| Formula | Symmetry | Case | Method | Remark | Result |
|---|---|---|---|---|---|
| thallium bismuth telluride | R-3m | holes | r²SCAN with spin–orbit coupling | The undoped crystal's own electrons and holes change the coefficient by 10 μV/K or more up to 10¹⁹ per cm³ at 300 K, up to 10¹⁹ at 600 K and up to 10²⁰ at 900 K, and the second set's often at heavier doping and lower temperature too. Those values, of which some even have their sign reversed, hang on the gap, and on giving electrons and holes the same relaxation time. r2SCAN usually makes a gap too narrow. HSE06 gives these bands a gap of 0.05 eV | Seebeck coefficient (1e+18 cm⁻³ doping, 600 K) 10 μV/K; Seebeck coefficient (1e+19 cm⁻³ doping, 600 K) 91 μV/K; Seebeck coefficient (1e+20 cm⁻³ doping, 600 K) 150 μV/K; Seebeck coefficient (1e+21 cm⁻³ doping, 600 K) 80 μV/K |
| BaCoF4 | Cc | - | r²SCAN+U | - | net spin moment 0.00 μ_B/atom |
| β-technetium trichloride | - | - | PBEsol+U | - | optical permittivity ε_opt 3.91; vibrational part of the static dielectric constant 0.78; optical refractive index 1.98; birefringence Δn 0.415; sub-bandgap reflectance 0.108; optical polarizability 12.0 Å³ per formula unit |
| InZnF3 | Cmcm | holes | HSE06 with spin–orbit coupling | - | Seebeck coefficient (1e+18 cm⁻³ doping, 900 K) 33 μV/K; Seebeck coefficient (1e+19 cm⁻³ doping, 900 K) 305 μV/K; Seebeck coefficient (1e+20 cm⁻³ doping, 900 K) 291 μV/K; Seebeck coefficient (1e+21 cm⁻³ doping, 900 K) 81 μV/K |
| UKO3 | Pm-3m | - | r²SCAN+U | - | energy above the convex hull 0.0 meV per atom; calculated density 6.75 g/cm3 |
| InScS3 | Cmc21 | T = 600 K | r²SCAN+rVV10 | - | median free path of the heat carriers 25 nm; median v_g (heat carriers) 2.2 km s⁻¹; median τ_ph (heat carriers) 8.0 ps |
| magnesium metagermanate ilmenite | - | CB electrons | r²SCAN with spin–orbit coupling | - | peak τ-scaled power factor σS²/τ at 300 K 2.5 ×10¹⁰ W/(m K² s); peak τ-scaled power factor σS²/τ at 600 K 6.9 ×10¹⁰ W/(m K² s); peak τ-scaled power factor σS²/τ at 900 K 12 ×10¹⁰ W/(m K² s) |
| CoSbAsO6 | P-31c | - | hybrid DFT (HSE06) | - | optical permittivity ε_opt 3.85; optical refractive index 1.96; birefringence Δn 0.156; sub-bandgap reflectance 0.105; optical polarizability 11.3 Å³ per formula unit |